Simulation summary

[B3LYP-D4/C-PCM] second intermediate in the aqueous cleavage of the Ge-Si bond of GeH3-SiH3 (a cluster model of SiGe) by F⁻, 3 further explicit waters, etchant at 1 mol/L, direct path with no adduct; at this point: with the bond broken and a new group on the center: germanium–silicon separation along the bond to the leaving group = 4.537 Å
[B3LYP-D4/C-PCM] intermediate for Ge-Si bond breaking in SiGe wet etching by aqueous F⁻ (cluster model Ge(GeH3)(SiH3)(OH)-SiH3), 3 further explicit waters, etchant at 1 mol/L, direct path with no adduct; at this point: with the bond broken and a new group on the center: germanium–silicon separation along the bond to the leaving group = 3.664 Å, germanium–fluorine distance in the new bond = 1.847 Å, ∠(new ligand–central atom–leaving group) = 158 °
[B3LYP-D4/C-PCM] first transition state in the aqueous oxidation of the Ge-Si bond of GeH2(OH)-SiH3 (a cluster model of SiGe) by H2O2, 3 further explicit waters, etchant at 1 mol/L, multistep oxidation; at this point: Si-O forms and 2 H transfers: germanium–silicon separation along the bond to the leaving group = 2.402 Å, modulus of the imaginary frequency ω_i = 679 1/cm
[B3LYP-D4/C-PCM] the second transition state in the aqueous cleavage of the Ge-Si bond of Ge(SiH3)(OH)2-SiH3 (a cluster model of SiGe) by two HF, 3 further explicit waters, etchant at 1 mol/L, its parts already together, direct path with no adduct; at this point: 2 H transfers: germanium–silicon separation along the bond to the leaving group = 4.180 Å, modulus of the imaginary frequency ω_i = 794 1/cm
[B3LYP-D4/C-PCM] first transition state for hydrolysis of the Ge-Si bond of the SiGe cluster model Ge(SiH3)F2-SiH3 in aqueous solution, 3 further explicit waters, in pure water, direct path with no adduct; at this point: Ge-O forms, Ge-Si breaks and H transfer: germanium–silicon separation along the bond to the leaving group = 3.696 Å, modulus of the imaginary frequency ω_i = 43 1/cm, Ge-O distance (forming bond) = 1.790 Å, angle between the incoming and leaving groups at the reaction center = 62 °